{"compound": "La4Ge3", "space_group": "I-43d", "method": "a learned potential, quasi-harmonic to first order, on a structure that the potential relaxed and DFT didn't", "mean linear thermal expansion at 300 K by a learned potential [10⁻⁶/K]": 8.6, "mean linear thermal expansion from 300 to 1000 K by a learned potential [10⁻⁶/K]": 8.8, "mean Grüneisen parameter at 300 K by a learned potential": 1.08, "thermal pressure coefficient at 300 K by a learned potential [MPa/K]": 1.50, "thermal expansion along a at 300 K by a learned potential [10⁻⁶/K]": 8.6, "thermal expansion along b at 300 K by a learned potential [10⁻⁶/K]": 8.6}
{"compound": "Sb4Ta5", "space_group": "I4/m", "method": "PET-OMAD, quasi-harmonic to first order (on a structure that the potential relaxed and DFT didn't)", "mean linear thermal expansion at 300 K by a learned potential [10⁻⁶/K]": 9.4, "mean linear thermal expansion from 300 to 1000 K by a learned potential [10⁻⁶/K]": 9.7, "mean Grüneisen parameter at 300 K by a learned potential": 1.61, "thermal expansion along a at 300 K by a learned potential [10⁻⁶/K]": 9.0, "thermal expansion along b at 300 K by a learned potential [10⁻⁶/K]": 9.0, "thermal expansion along c at 300 K by a learned potential [10⁻⁶/K]": 10.2}